Computed values

Within PBE+D3(BJ), a (100) slab of Ga2In3As4Sb [#44] (film thickness 6.4 Å) is found to have an ionization potential (IP) of 4.69 eV.